Calculated properties

VNbC₂ [R3̄m], neutral missing Nb atom, 28-atom cell
functional: r²SCAN
density of states within about 0.4 eV of the Fermi level: 0.370 states/eV per atom

L12 PdPt₃, (111) surface plane, 4.6 Å film
functional: PET-OMat-S (machine-learned potential)
surface energy: 1.53 J/m²

Ti₃CN₂ [P2₁/m], neutral missing C atom, 24-atom cell, from the pure elements
functional: revTPSS
remark: doubtful: it includes the strain energy of another functional's geometry
formation energy: 1.28 eV

calcium selenite [Pnma]
functional: RPBE
remark: doubtful: it includes the strain energy of another functional's geometry
formation energy: -1.69 eV per atom

cadmium silicon diphosphide, slab model of the (112̄0) surface, about 8 Å thick (on the ordered crystal's own axes), with Sb for the outermost P
functional: GGA-PBE
ionization energy: 4.78 eV

TiSnSe₄ [C2/m], 2D form, 1 layer
functional: PBE+D3(BJ)
cleavage energy: 0.41 J/m²

CdHg₂Te₃ [P3m1], Sb substitutional on Te (next to 1 Cd and 3 Hg), 1 in 12
functional: r²SCAN
lattice constant a: 4.629 Å
lattice constant c: 11.40 Å
mean distance from the doped site to its 4 nearest neighbours: 2.745 Å
change in volume per atom: -0.664 %

GaAlNAs [P3m1]
functional: GGA-PBE
lattice constant a: 3.621 Å
lattice constant c: 6.030 Å

B₆N₃As₂P [P31m]
functional: GFN1-xTB (tight binding)
bulk modulus: 218 GPa

NiGe, (100) film, about 8 Å thick, with Al for the outermost Ge
functional: LDA
remark: doubtful
density of states within about 0.2 eV of the Fermi level: 0.545 states/eV per atom

ZrHf₂TaNbN₅ [Imm2]
functional: GGA-PBE
mean distance from Ta to its 6 nearest neighbours: 2.233 Å

Sc₃InAlN₅ [Cm]
functional: GGA-PBEsol
transverse speed of sound in a polycrystal: 5.171 km/s
elastic Debye temperature: 768.6 K

MgZnCl₄ [C2/m], 2D form, 4 layers
functional: WC
calculated smallest direct gap: 4.367 eV

In₂Al₂P₃As [Cm], neutral missing In atom (site 2 of 2), under +0.5% of biaxial strain in the (001) plane (on the ordered crystal's own axes), 48-atom cell
functional: PBE0
remark: doubtful: differences from other cells or methods may come from unequal k-meshes, smearings or other settings
calculated widest gap near the Fermi level: 1.468 eV
calculated gap between filled and empty levels: 1.208 eV
net spin moment of the cell: 3 μB
largest spin moment on one atom: 0.318 μB

Th₂CeO₆ [Immm], (001) surface plane, 17.5 Å film
functional: HSE
calculated smallest direct gap: 3.279 eV

copper tungsten sulfide, As substitutional on S in a sheet, 12.5% As
functional: HSE03
remark: doubtful
ionization energy: 5.95 eV